Computed values

formula & space group & method & result \\
\hline
trigonal Al$_{4}$EuBaO$_{8}$ & P$\bar{3}$1m & r²SCAN & electron eff. mass (ab plane) 0.42 mₑ; conduction-band effective mass along c 0.41 mₑ \\
monoclinic GdO$_{2}$ & C2/m & r²SCAN & effective mass m$_{n}$* for electrons 41° away from the a axis 0.86 mₑ; electron mass parallel to the b-axis 1.9 mₑ; electron effective mass at 41° from the normal to the ab plane 10 mₑ \\
monoclinic C$_{14}$H$_{20}$N$_{2}$NaO$_{2}$P & Cc & r²SCAN+rVV10 & effective mass of electrons along the crystallographic a axis 1.4 mₑ; electron mass parallel to the b-axis 4.8 mₑ; effective mass of electrons along the ab-plane normal 32 mₑ \\
stillwellite-type BaBPO$_{5}$ & - & r²SCAN & electron eff. mass (ab plane) 0.49 mₑ; conduction-band effective mass along c 0.52 mₑ \\
SrAg2F8 & I422 & r²SCAN & electron eff. mass (ab plane) 9.1 mₑ; conduction-band effective mass along c 2.6 mₑ \\
Ba5Si8O21 & C2/c & r²SCAN & m$_{e}$* (13° from [001]) 0.44 mₑ; effective mass of conduction electrons along a direction inclined 13° to the reciprocal lattice vector a* 0.49 mₑ; electron mass parallel to the b-axis 0.51 mₑ \\
tetragonal PtTl$_{2}$I$_{4}$ & P4/mmm & r²SCAN+rVV10 & electron eff. mass (ab plane) 0.37 mₑ; conduction-band effective mass along c 2.5 mₑ \\
monoclinic OsYb$_{2}$LiO$_{6}$ & P2$_{1}$/c & r²SCAN & electron mass parallel to the b-axis 5.2 mₑ \\
monoclinic PuAcLiO$_{5}$ & C2/c & r²SCAN & electron effective mass at 2° from [101] 3.9 mₑ; electron mass parallel to the b-axis 15 mₑ; electron effective mass at 10° from [10$\bar{1}$] 34 mₑ \\
tetragonal VOF$_{3}$ & P4$_{1}$ & r²SCAN & conduction-band effective mass along c 46 mₑ \\
Bi2N2Se3 & P-1 & r²SCAN+rVV10 & effective mass m$_{n}$* for electrons 8° away from the a axis 0.11 mₑ; electron effective mass at 8° from the normal to the ac plane 0.19 mₑ; electron effective mass at 2° from the normal to the ab plane 10 mₑ \\
PaIBr3 & C2/m & r²SCAN+rVV10 & electron mass parallel to the b-axis 4.3 mₑ \\
Li2AcRhH8 & P-3m1 & r²SCAN & electron eff. mass (ab plane) 0.56 mₑ; conduction-band effective mass along c 0.43 mₑ \\
RbPr2CuS4 & Cmcm & r²SCAN+rVV10 & effective mass of electrons along the crystallographic a axis 0.32 mₑ; electron mass parallel to the b-axis 0.88 mₑ; conduction-band effective mass along c 2.1 mₑ \\
C9H7ClN2S2 & P21 & r²SCAN+rVV10 & electron effective mass at 22° from [101] 1.8 mₑ; electron effective mass at 3° from [10$\bar{1}$] 4.3 mₑ; electron mass parallel to the b-axis 12 mₑ \\
triclinic V$_{4}$SrO$_{10}$ & P$\bar{1}$ & r²SCAN+U & electron effective mass perpendicular to the ac plane 5.4 mₑ; effective mass of electrons along the crystallographic a axis 15 mₑ \\